* a single Cu adatom on one layer of pseudomorphic Au on Ru(0001): r2SCAN+rVV10 (remark: the added element's arrangement is assumed) d(ad–Au), shortest, most stable site 2.53 angstrom, Δz from the clean surface's topmost atom, at the most stable binding site 1.97 angstrom, Bader charge at the lowest-energy site 0.29 e, absolute value of the Hirshfeld-projected spin moment on the adatom, most stable site 0.00 Bohr magnetons, ΔE(hcp − fcc) 0.029 eV